First-principles data

At the r²SCAN+rVV10 level, monoclinic K2MnCr2Te6 (space group C2/m, #12) shows a volume magnetization μ0M of 0.31 T and an electron spin polarisation at εF of 97 %.

At the r²SCAN+rVV10 level, orthorhombic KLaPaS4 (space group Imma, #74) shows a volume magnetization μ0M of 0.053 T.

At the r2SCAN level, orthorhombic Ce3InS6 (space group P21212, #18) shows a volume magnetization μ0M of 0.050 T.

At the r2SCAN level, orthorhombic LaTi2Sn (space group Cmcm, #63) shows a volume magnetization μ0M of 0.10 T and an electron spin polarisation at εF of -38 %.